Calculated properties

At the DFT (PBEsol) level, interstitial H at the Σ9 (221)[1-10] symmetric tilt grain boundary in diamond-cubic Si (charge -1, one solute atom per 1.33 nm²) (remark: not checked against measurements; no finite-size charge correction; its zero is rough, as the thin grains aren't like the bulk) shows a segregation energy at the most stable site, relative to an interstitial site in bulk Si (negative = favorable segregation) of -0.14 eV.